DFT results

At the r²SCAN level, a Ga atom (bonded to 4 O; 3.92 Å from the defect) at an O vacancy holding one H (charge +1; as H on metal; the missing O was bonded to 2 In and 1 Zn; nearest metals Zn at 1.8 Å, In at 2.1 Å, In at 2.1 Å, Ga at 3.3 Å and Zn at 3.5 Å) in a-InGaZnO4 (cooling rate 3 K/ps) (remark: not checked against measurements; a learned potential made the glass; without the cell's charged background, about 0.2 eV higher per unit of positive charge; with the core hole its sign may differ) shows an initial-state Ga 1s binding energy relative to the average for gallium in the defect-free film of 0.09 eV and an initial-state Ga 1s core-level binding energy shift relative to the same atom in the defect-free structure of 0.09 eV.